r2SCAN+U run on LiNpBr6 (space group R-3) finished: sizes of spin moments (with spin-orbit coupling, Np) = 2.33 μB
r2SCAN+U run on Rb2U3NpO12 (space group C2/m) finished: sizes of spin moments (with spin-orbit coupling, Np) = 1.60 μB, net spin moment (with spin-orbit coupling) = 0.98 μB per formula unit
r2SCAN run on ZrTi₂Ta (space group P4/mmm) finished: sizes of spin moments (with spin-orbit coupling, Ti) = 1.13 μB
r2SCAN+U+rVV10 run on TaVBr₆ (space group P3̄1m) finished: sizes of spin moments (with spin-orbit coupling, Ta) = 0.43 μB, sizes of spin moments (with spin-orbit coupling, V) = 2.39 μB
r2SCAN+U run on Cs₄PuF₇ (space group C2/m) finished: sizes of spin moments (with spin-orbit coupling, Pu) = 4.20 μB, net spin moment (with spin-orbit coupling) = 4.86 μB per formula unit
r2SCAN+U run on PuTa3O10 (space group Fddd) finished: sizes of spin moments (with spin-orbit coupling, Pu) = 2.43 μB, net spin moment (with spin-orbit coupling) = 2.91 μB per formula unit
r2SCAN run on NaRhUSe3 (space group Cmcm) finished: sizes of spin moments (with spin-orbit coupling, Rh) = 0.36 μB, sizes of spin moments (with spin-orbit coupling, U) = 1.52 μB
r2SCAN+rVV10 run on Rb₃Sc₂UTe₆ (space group C2/m) finished: sizes of spin moments (with spin-orbit coupling, U) = 2.62 μB, net spin moment (with spin-orbit coupling) = 2.88 μB per formula unit
r2SCAN+rVV10 run on Rb₃KNp₂Se₆ (space group C2/m) finished: sizes of spin moments (with spin-orbit coupling, Np) = 2.82 μB
r2SCAN+U run on NiMn₃Cm₄O₁₂ (space group P1̄) finished: sizes of spin moments (with spin-orbit coupling, Ni) = 1.65 μB, sizes of spin moments (with spin-orbit coupling, Cm) = 6.20 μB, net spin moment (with spin-orbit coupling) = 14.34 μB per formula unit
r2SCAN run on UCm₆O₁₂ (space group R3̄) finished: sizes of spin moments (with spin-orbit coupling, Cm) = 6.14 μB
r2SCAN run on FeNi₄Ir₂ (space group C2/m) finished: sizes of spin moments (with spin-orbit coupling, Fe) = 3.09 μB, sizes of spin moments (with spin-orbit coupling, Ni) = 0.78 μB, sizes of spin moments (with spin-orbit coupling, Ir) = 0.55 μB, net spin moment (with spin-orbit coupling) = 7.00 μB per formula unit
r2SCAN+rVV10 run on K₃Np₂PuTe₆ (space group C2/m) finished: sizes of spin moments (with spin-orbit coupling, Np) = 3.71 μB, sizes of spin moments (with spin-orbit coupling, Pu) = 4.83 μB, net spin moment (with spin-orbit coupling) = 12.63 μB per formula unit
r2SCAN+U run on Cs₂NiPuO₆ (space group C2/m) finished: sizes of spin moments (with spin-orbit coupling, Ni) = 1.03 μB, sizes of spin moments (with spin-orbit coupling, Pu) = 1.14 μB, net spin moment (with spin-orbit coupling) = 1.98 μB per formula unit
r2SCAN run on Ni₃Pt₅ (space group P4/mmm) finished: sizes of spin moments (with spin-orbit coupling, Ni) = 1.01 μB, sizes of spin moments (with spin-orbit coupling, Pt) = 0.34 μB, net spin moment (with spin-orbit coupling) = 4.51 μB per formula unit
r2SCAN+rVV10 run on Cs₃Np₃SnSe₈ (space group R3̄m) finished: sizes of spin moments (with spin-orbit coupling, Np) = 3.35 μB, net spin moment (with spin-orbit coupling) = 10.27 μB per formula unit
r2SCAN run on FeRh₉Pt₂ (space group P4/mmm) finished: sizes of spin moments (with spin-orbit coupling, Fe) = 3.38 μB, net spin moment (with spin-orbit coupling) = 4.16 μB per formula unit
r2SCAN+U+rVV10 run on TlMnTiCl₆ (space group Cc) finished: sizes of spin moments (with spin-orbit coupling, Mn) = 4.48 μB, sizes of spin moments (with spin-orbit coupling, Ti) = 0.85 μB, net spin moment (with spin-orbit coupling) = 6.00 μB per formula unit
r2SCAN+U run on Cu₂NiTeO₆ (space group I2₁2₁2₁) finished: sizes of spin moments (with spin-orbit coupling, Cu) = 0.67 μB, sizes of spin moments (with spin-orbit coupling, Ni) = 1.68 μB, net spin moment (with spin-orbit coupling) = 1.00 μB per formula unit
r2SCAN run on Sr₁₀Cu₅WMo₄O₃₀ (space group C2/m) finished: sizes of spin moments (with spin-orbit coupling, Cu) = 0.66 μB
r2SCAN+U run on PaPuMoO6 (space group P-31c) finished: sizes of spin moments (with spin-orbit coupling, Pu) = 3.57 μB, sizes of spin moments (with spin-orbit coupling, Mo) = 1.66 μB, net spin moment (with spin-orbit coupling) = 6.83 μB per formula unit
r2SCAN+U run on Cs₂LaPuO₆ (space group Fm3̄m) finished: sizes of spin moments (with spin-orbit coupling, Pu) = 1.19 μB
r2SCAN+rVV10 run on K₃USn₂Se₆ (space group C2/m) finished: sizes of spin moments (with spin-orbit coupling, U) = 1.26 μB
r2SCAN+U+rVV10 run on Cr₃SeI₇ (space group P3m1) finished: sizes of spin moments (with spin-orbit coupling, Cr) = 3.12 μB, sizes of spin moments (with spin-orbit coupling, Se) = 0.26 μB, net spin moment (with spin-orbit coupling) = 9.05 μB per formula unit